{"formula": "Rb3BiSe3", "sg": "R3m", "xc": "r2SCAN+rVV10", "ΔE_f [eV/atom]": -1.0}
{"formula": "NaNiSi2O6", "sg": "C2/c", "xc": "DFT-r2SCAN", "ΔE_f [eV/atom]": -2.4}
{"formula": "LuHf₂(CN₂)N₃", "sg": "#12", "xc": "DFT-r2SCAN", "ΔE_f [eV/atom]": -1.3}
{"formula": "Sr16BeCr7W8O48", "sg": "I4/m", "xc": "r2SCAN+U", "ΔE_f [eV/atom]": -2.8}
{"formula": "La3Ta3N8", "sg": "P21/c", "xc": "DFT-r2SCAN", "ΔE_f [eV/atom]": -1.6}
{"formula": "AgAuAl2O4", "sg": "P2/m", "xc": "DFT-r2SCAN", "ΔE_f [eV/atom]": -2.2}
{"formula": "MnGa₃Nb₁₁WO₃₆", "sg": "#1", "xc": "DFT-r2SCAN", "ΔE_f [eV/atom]": -2.6}
{"formula": "LiBiSeI₂", "sg": "#156", "xc": "r2SCAN+D4", "ΔE_f [eV/atom]": -0.8}
{"formula": "MgHg2CdGe2Si2P8", "sg": "P-4", "xc": "DFT-r2SCAN", "ΔE_f [eV/atom]": -0.2}
{"formula": "A15 Zr₃Sn", "xc": "DFT-r2SCAN", "ΔE_f [eV/atom]": -0.4}
{"formula": "NaFe₁₀Co₁₂Bi₂", "sg": "#47", "xc": "DFT-r2SCAN", "ΔE_f [eV/atom]": -0.2}
{"formula": "La₄Zn₃W₃O₁₈", "sg": "#5", "xc": "DFT-HSE06", "ΔE_f [eV/atom]": -2.6}
{"formula": "NaLiAc₂O₂Te₂", "sg": "#129", "xc": "r2SCAN+rVV10", "ΔE_f [eV/atom]": -2.5}
{"formula": "Hf₂GeSiO₈", "sg": "#2", "xc": "DFT-r2SCAN", "ΔE_f [eV/atom]": -3.1}
{"formula": "europium borate", "sg": "#14", "xc": "DFT-r2SCAN", "ΔE_f [eV/atom]": -3.0}
{"formula": "Cd₃Al₇B₁₂", "sg": "#187", "xc": "DFT-r2SCAN", "ΔE_f [eV/atom]": 0.0}
{"formula": "WOs₃", "sg": "#194", "xc": "DFT-r2SCAN", "ΔE_f [eV/atom]": 0.0}
{"formula": "GdSn₂₂TaO₄₈", "sg": "#35", "xc": "DFT-r2SCAN", "ΔE_f [eV/atom]": -2.0}
{"formula": "Sc₂Co₃Si₄", "sg": "#64", "xc": "DFT-r2SCAN", "ΔE_f [eV/atom]": -0.7}
{"formula": "Cu₂CdSiSe₂S₂", "sg": "#31", "xc": "r2SCAN+rVV10", "ΔE_f [eV/atom]": -0.5}
{"formula": "WBeSi₁₀C₁₂", "sg": "#111", "xc": "DFT-r2SCAN", "ΔE_f [eV/atom]": -0.1}
{"formula": "Mn₃Re₂O₁₀", "sg": "#166", "xc": "r2SCAN+rVV10", "ΔE_f [eV/atom]": -1.8}
{"formula": "SrLa₂O₄", "sg": "#122", "xc": "DFT-r2SCAN", "ΔE_f [eV/atom]": -3.4}
{"formula": "RbKCuVSe₄", "sg": "#22", "xc": "r2SCAN+rVV10", "ΔE_f [eV/atom]": -1.1}
{"formula": "Cs₃Mg₂Cl₇", "sg": "#139", "xc": "DFT-r2SCAN", "ΔE_f [eV/atom]": -2.3}
{"formula": "Ni₂₆Pt₅AuSnGe₃₀B", "sg": "#6", "xc": "DFT-r2SCAN", "ΔE_f [eV/atom]": -0.3}
{"formula": "GeMoO₅", "sg": "#85", "xc": "DFT-r2SCAN", "ΔE_f [eV/atom]": -1.9}
{"formula": "CsZn₂AlTe₄", "sg": "#20", "xc": "HSE06+D3", "ΔE_f [eV/atom]": -0.7}
{"formula": "Ra₂MgH₂S₂", "sg": "#115", "xc": "DFT-HSE06", "ΔE_f [eV/atom]": -1.2}
{"formula": "Ca₂ZnAs₂", "sg": "#36", "xc": "r2SCAN+rVV10", "ΔE_f [eV/atom]": -1.2}
{"formula": "Zn35OTe27S7", "sg": "P1", "xc": "HSEsol", "ΔE_f [eV/atom]": -0.6}
{"formula": "ThNH", "sg": "#166", "xc": "DFT-r2SCAN", "ΔE_f [eV/atom]": -1.4}